DFT results

formula & symmetry & system & functional & remark & result \\
\hline
ordered Ge0.75Si0.25 & P-4m2, No. 115 & ε_[001] = +1%, uniaxial & PBE & - & average transverse strain -0.251 % \\
ordered InP0.5As0.5 & P3m1, No. 156 & ε_[0001] = -1%, uniaxial & HSE06@PBE & - & calculated direct gap Eg,dir 0.852 eV \\
LuIn2GaO6 & R3 & - & PBEsol & - & calculated energy gap 2.17 eV \\
ordered Sc0.25Al0.75N & Pm-3m, No. 221 & ε_[110] = +2%, uniaxial & PET-MAD-S 1.6 (machine-learned potential) & - & energy relative to the unstrained structure 5.361 meV/atom; tension-positive uniaxial stress 9.251 GPa \\
Th2In & I4/mcm, No. 140 & - & r²SCAN & without LO-TO splitting & highest optical phonon frequency at Γ 159 cm-1 \\
NaAu4Sb2 & R-3m, No. 166 & at the lattice parameters of NaPt4Sb2 & PBE & doubtful & mean density of states in a window of roughly ±0.2 eV centred on EF 0.295 states/eV per atom \\
CrNbCN & P4/mmm, No. 123 & - & PBE & not the ground state & density ρ 6.937 g/cm3; ⟨dNN⟩ 2.130 angstrom; a 3.099 angstrom; c 4.261 angstrom; avg. NN distance at the Cr site (6 neighbors) 2.171 angstrom \\
Ta3SiGe4 & P-43m, No. 215 & - & r²SCAN & - & mean density of states in a window of roughly ±0.2 eV centred on EF 0.674 states/eV per atom \\
TaWS2Se2 & P3m1 & +2.4% biaxial strain in the (0001) plane & r²SCAN+rVV10 & - & calculated energy gap 0.00 eV \\
MnFe2PdNi8 & P4mm, No. 99 & ε = +1.5% along [001], all other strain components zero & PBE & - & mean density of states in a window of roughly ±0.4 eV centred on EF 0.870 states/eV per atom; DOS spin polarization near EF -44.38 %; maximum local spin moment 3.385 μB; energy relative to the unstrained structure 2.063 meV/atom; tension-positive uniaxial stress 3.718 GPa \\
FePdNiPt & P4/mmm, No. 123 & - & PBEsol & - & formation enthalpy -0.09 eV atom⁻¹ \\
CdHgAsCl & P3m1, No. 156 & at the lattice parameters of CdHgPCl & PBE & - & ⟨dNN⟩ 2.597 angstrom; avg. NN distance at the As site (4 neighbors) 2.554 angstrom \\